Simulation summary

According to rev-vdW-DF2, AbA BcB-stacked Janus bilayer WSSe (S-W-Se/Se-W-S) (εxx = εyy = +2%, atomic planes listed from the bottom, A/B/C for anions and a/b/c for cations) (remark: not checked against measurements; sensitive to the choice of valence shells) has a distance from the top atomic plane of the lower layer to the bottom atomic plane of the upper layer of 3.205 Å.